First-principles data

Task: estimate the r2SCAN meta-GGA result for Sr$_{2}$NiO$_{3}$F in P4/nmm, #129.
Answer: formation energy -2.62 eV/atom

Q: What does HSE06 hybrid DFT give for LiLa$_{2}$FeO$_{6}$ in R-3, #148 (remark: not the ground state)?
A: The lattice constant a is 5.448 Å, the lattice constant c is 13.05 Å, the density is 6.483 g/cm³, the mean distance to the nearest neighbour is 1.974 Å, the shortest distance from O to its first shell of neighbours is 1.831 Å and the longest distance from O to its first shell of neighbours is 2.035 Å.

Q: What does DFT (PBEsol) give for Sr$_{2}$ErPt$_{4}$Si$_{3}$ in P-4m2, #115?
A: The density of states within about 0.2 eV of the Fermi level is 0.931 states/eV per atom, the spin polarisation near the Fermi level is -54.47 % and the largest spin moment on one atom is 2.568 μB.

Task: estimate the BEEF-vdW result for Pb$_{6}$CdSnSe$_{8}$ in P2/m, #10 (-1.5% uniaxial strain along [100]).
Answer: calculated smallest direct gap 0.364 eV